| Formula | Case | Method | Remark | Result |
|---|---|---|---|---|
| Cu2O(100) with a bridging OH density of 5.6 nm⁻², as a model of the native oxide on Cu | reaction [C6H6N]* + HfCl4 → Cl* + [C6H6N]HfCl3 at a full inhibitor layer of aniline (bound by aniline + OH* → C6H6N* + H2O; 4.2 per nm²), A = 1.43 nm² per cell | r2SCAN+rVV10 | not checked against measurements | reaction energy between isolated reactants and isolated products 0.48 eV |
| adsorbate-free GaAs(111)A in its (2×2) phase | neutral In atom on Ga's site, A = 1.66 nm² per surface cell | r2SCAN+rVV10 | - | avg. In-host bond length (top atomic layer) 2.59 angstrom; average In–host bond length for In in the third atomic layer 2.62 angstrom; mean length of the In atom's bonds to the host (in the fifth atomic layer) 2.59 Å |
| amorphous In-Ga-Zn-O (In:Ga:Zn = 2:1:2) | Ga atom (with a share of the trapped electrons; neighbours O at 1.84, 1.85, 1.86 and 1.89 Å; nearest metal Ga at 2.96 Å; 2.4 Å from the defect) at an O vacancy (charge 0; the missing O was bonded to 1 In, 1 Ga and 1 Zn; nearest metals Zn at 1.7 Å, In at 1.8 Å, Ga at 2.4 Å, Zn at 2.9 Å and In at 3.2 Å) | r²SCAN | a learned potential made the glass | change in s-orbital occupation in the atomic sphere relative to the same atom in the defect-free structure 0.05 |
| isolated Ru atom on a suspended pristine 1H-TaS2 monolayer | adsorbed state, 48-atom supercell of the sheet | rev-vdW-DF2 | - | work function of the atom-bearing side 5.80 eV |
| Al(C2H5)3 adsorbed on Al-terminated RuAl(100) | - | rev-vdW-DF2 | this method missed its lab check | ΔE_ads (negative for stable adsorption) -1.69 eV; ΔEf (vs. Al(s), CH4(g), H2(g)) 2.72 eV |
| unsupported 7-cation-layer (101) slab cleaved from ferroelectric o-HfO2 (Pca21) | c as the polar axis, unpassivated | r2SCAN+rVV10 | not checked against measurements; it may have no barrier to the lower form; only metastable | average bond length d_avg of O coordinated to 2 metal atoms at the surface with positive polarization charge 2.00 angstrom; avg. Bader charge of O (CN = 2, +P surface) -1.26 e; average bond length d_avg of O coordinated to 3 metal atoms at the surface with positive polarization charge 2.13 angstrom; avg. Bader charge of O (CN = 3, +P surface) -1.32 e |
| pseudomorphic Pd on Cu(100) | - | rev-vdW-DF2 | the same calculation in r2SCAN+rVV10 missed its lab check on wetting | energy change per atom on transferring metal from its unstrained bulk to monolayer 1 (negative when it wets) -0.02 eV; film growth energy per atom for monolayer 2, referenced to the relaxed bulk metal 0.16 eV; film growth energy per atom for monolayer 3, referenced to the relaxed bulk metal 0.13 eV; change in surface energy on adding the first monolayer, relative to the bulk metal -0.06 J m⁻²; energy released per atom on forming the first monolayer from free gas-phase atoms (positive if exothermic) 4.05 eV; overlayer-to-subsurface energy difference per atom, E_sub − E_surf, for the first ML capped by one substrate layer -0.02 eV |
| the reaction MoOCl2* → MoOCl* + Cl* on Si-terminated hexagonal MoSi2(10-11) | - | r2SCAN+rVV10//rev-vdW-DF2 | this method puts whole depositions too far uphill | reaction energy E_rxn, non-interacting separate adsorbates -0.12 eV |